DFT-r2SCAN predicts that a neutral strontium vacancy in orthorhombic SrAu2In2 (Pnma) (Sr-rich) has a formation energy before geometry optimization of 3.39 eV.

r2SCAN+U gives a neutral Y vacancy in BaYMn2O5 (P4/nmm) (Y-rich) a formation energy before geometry optimization of 11.12 eV and a variation of the total magnetic moment of 0.0 Bohr magnetons.

DFT-r2SCAN gives a neutral tungsten vacancy in ε-ditungsten carbide (W-rich) a formation energy before geometry optimization of 2.00 eV and a variation of the total magnetic moment of 0.0 Bohr magnetons.

DFT-r2SCAN predicts that a neutral phosphorus vacancy in monoclinic VSiP (C2/m) (P-rich) has a formation energy before geometry optimization of 1.85 eV and a variation of the total magnetic moment of 0.0 Bohr magnetons.

DFT-r2SCAN predicts that a neutral phosphorus vacancy in V2CP MAX phase (P-rich) has a formation energy before geometry optimization of 2.23 eV and a variation of the total magnetic moment of 0.0 Bohr magnetons.

DFT-r2SCAN gives a neutral selenium vacancy in cubic Zn4B6O12Se (I-43m) (Se-rich) a formation energy before geometry optimization of 4.90 eV and a variation of the total magnetic moment of 0.0 Bohr magnetons.

DFT-r2SCAN predicts that a neutral B vacancy in YVB4 (Pbam) (site 4h at 0.21 0.81 0.5, B-rich) has a formation energy before geometry optimization of 3.67 eV and a variation of the total magnetic moment of 0.0 Bohr magnetons.

DFT-r2SCAN predicts that a neutral yttrium vacancy in orthorhombic YAlGeO5 (Pbam) (Y-rich) has a formation energy before geometry optimization of 16.34 eV and a variation of the total magnetic moment of 1 Bohr magnetons.